Simulation summary

Crystal & Symmetry & Case & Theory & DOS within ~0.4 eV of E_F [states/eV per atom] \\
\hline
Zr4N & #221 & substitutional carbon on the nitrogen site (C_N), 1/8 substitution & DFT-HSE06 & 0.701 \\